Cr2MoWZr2 (C2/m); TM; volume per atom 16.5 Å^3/atom
Co3Cu4 (R-3m); EAM (force field); GH 58.90 GPa; isotropic Young's modulus in the Voigt–Reuss–Hill (VRH) scheme 154.4 GPa; elastic modulus C11 244.7 GPa; elastic modulus C12 99.22 GPa; elastic modulus C13 71.93 GPa; elastic modulus C33 249.7 GPa